First-principles data

Sc2AlN3 [Pnma] by r2SCAN → net spin moment 0.0 Bohr magnetons per atom